| Compound | Space group | System | Method | Aluminum heat of solution [eV] | ΔH_sol(Al) at saturation [eV] | Relaxation volume of the Al solute [Å^3] |
|---|---|---|---|---|---|---|
| CuAl2-type FeGe2 | - | aluminum dissolved at low concentration | r²SCAN | -0.62 | -0.14 | -1.4 |
| Zr5C4 | R-3m | aluminum dissolved at low concentration | r²SCAN | 0.81 | 1.71 | -5.5 |
| TiW3 | Fm-3m | aluminum dissolved at low concentration | r²SCAN | -0.58 | 0.60 | -0.1 |